DFT results

Crystal & Case & Functional & Remark & E$_{ads}$ − E$_{ads}$(clean surface), positive if weaker [eV] \\
\hline
BH2 adsorbed on Mo(110) precovered with 2.3 (Cp) per nm² & 1.75 nm² cell & optB88-vdW//rev-vdW-DF2 & the same calculation in rev-vdW-DF2 missed its lab check on clean surfaces; the clean surface's cell may differ in width & -0.08 \\